Calculated properties

Crystal  Space group  System  Method  Remark  Result
ZrPtS4  -  nanosheet, +1% in-plane uniaxial strain perpendicular to the shortest lattice vector  DFT (PBEsol)  -  energy relative to the unstrained structure 0.479 meV per atom; 2D uniaxial stress σ (positive in tension) 0.497 N/m
CdZn3O4  Cm  +1.2% biaxial strain in the (001) plane  DFT (PBEsol)  -  energy relative to the unstrained structure 1.185 meV per atom; mean in-plane stress σ∥ (positive = tensile) 1.622 GPa
Cd2SSe  P-4m2, tetragonal  uniaxial strain ∥ [100]: -2%  DFT (PBEsol)  -  energy relative to the unstrained structure 2.259 meV per atom; uniaxial stress (+ tensile, − compressive) -1.006 GPa
AgCu5Sn2  Pm  +2.4% uniaxial strain along [001], other dimensions held  SevenNet-0 (machine-learned potential)  -  energy relative to the unstrained structure 3.190 meV per atom; uniaxial stress (+ tensile, − compressive) 2.668 GPa
Si11GeN16  P1, triclinic  uniaxial strain ∥ [001]: -1%  DFT (r2SCAN)  -  energy relative to the unstrained structure 1.274 meV per atom; uniaxial stress (+ tensile, − compressive) -3.585 GPa
AlTaO4  Cmmm  +5.4% shear strain between [100] and [001]  DFT (PBE)  -  energy relative to the unstrained structure 10.14 meV per atom; σ_shear 5.668 GPa
Mg2ZnO3  I4/mmm  +1.5% shear strain between [001] and [110]  DFT (PBEsol)  -  energy relative to the unstrained structure 0.813 meV per atom; σ_shear 1.824 GPa
HfZrS2Se2  P-3m1, trigonal  under biaxial strain of -1% in the (0001) plane  PET-OMAD-S+D3(BJ) (machine-learned potential)  -  energy relative to the unstrained structure 1.701 meV per atom; mean in-plane stress σ∥ (positive = tensile) -1.316 GPa
Ga2AlBAs4  Pm, monoclinic  +1.5% [100] uniaxial strain, lateral dimensions fixed  MACE-MPA-0 (machine-learned potential)  -  energy relative to the unstrained structure 1.724 meV per atom; uniaxial stress (+ tensile, − compressive) 1.730 GPa
Ga7P5As2  R3m, rhombohedral  under biaxial strain of +1.5% in the (10-10) plane  revPBE+D3  -  energy relative to the unstrained structure 4.787 meV per atom; mean in-plane stress σ∥ (positive = tensile) 2.272 GPa
SnSi2Ge3  Cc, monoclinic  under biaxial strain of -1.5% in the (001) plane  GFN1-xTB (tight binding)  -  energy relative to the unstrained structure 5.018 meV per atom; mean in-plane stress σ∥ (positive = tensile) -2.225 GPa
FeVO4  Cmcm  +1.5% shear strain between [010] and [001]  PET-OMat-S (machine-learned potential)  -  energy relative to the unstrained structure 0.507 meV per atom; σ_shear 0.842 GPa
hexagonal-diamond Ge  P63/mmc  +3% shear strain between [1-100] and [0001]  PBEsol+SOC  -  energy relative to the unstrained structure 2.386 meV per atom; σ_shear 1.102 GPa
Ga5As3Sb2  R3m  -1% biaxial strain in the (0001) plane  SevenNet-0 (machine-learned potential)  -  energy relative to the unstrained structure 1.351 meV per atom; mean in-plane stress σ∥ (positive = tensile) -0.848 GPa
TiSnSSe3  -  nanosheet, +1% uniaxial strain along the shortest lattice vector  PET-OMAD-S (machine-learned potential)  -  energy relative to the unstrained structure 0.655 meV per atom; 2D uniaxial stress σ (positive in tension) 0.537 N/m
LiInO2  I41/amd  +1.5% biaxial strain in the (001) plane  MACE-MPA-0+D3(BJ) (machine-learned potential)  -  energy relative to the unstrained structure 3.532 meV per atom; mean in-plane stress σ∥ (positive = tensile) 3.334 GPa
tetragonal CaTiO3  I4/mcm, tetragonal  uniaxial strain ∥ [100]: +0.75%  DFT (PBE)  -  energy relative to the unstrained structure 0.431 meV per atom; uniaxial stress (+ tensile, − compressive) 1.688 GPa
InAlAsBi  Pmm2, orthorhombic  -3% biaxial strain in (100), no Poisson relaxation  DFT (PBEsol)  -  energy relative to the unstrained structure 21.09 meV per atom; mean in-plane stress σ∥ (positive = tensile) -3.994 GPa
Cu2CdSnO4  P312  +3% biaxial strain in the (10-10) plane, other dimensions held  MACE-MPA-0 (machine-learned potential)  -  energy relative to the unstrained structure 20.80 meV per atom; mean in-plane stress σ∥ (positive = tensile) 7.120 GPa
NbTi3O8  Pmm2, orthorhombic  under biaxial strain of +1.2% in the (010) plane  DFT (PBE)  -  energy relative to the unstrained structure 2.677 meV per atom; mean in-plane stress σ∥ (positive = tensile) 2.147 GPa
A-type Gd2O3  -  under biaxial strain of -1% in the (0001) plane  LDA (VWN)  doubtful: it includes the strain energy of another functional's geometry  energy relative to the unstrained structure -2.110 meV per atom
Fe5Ni  C2/m  +2.4% uniaxial strain along [010], other dimensions held  MEAM (force field)  -  energy relative to the unstrained structure 4.134 meV per atom; uniaxial stress (+ tensile, − compressive) 4.585 GPa
Al4P3As  Cm, monoclinic  under biaxial strain of +2.4% in the (001) plane  MACE-MPA-0 (machine-learned potential)  -  energy relative to the unstrained structure 10.62 meV per atom; mean in-plane stress σ∥ (positive = tensile) 3.282 GPa
PtNiSi2  P4mm  +1% uniaxial strain along [100]  PET-OMat-S (machine-learned potential)  -  energy relative to the unstrained structure 0.161 meV per atom; uniaxial stress (+ tensile, − compressive) 0.426 GPa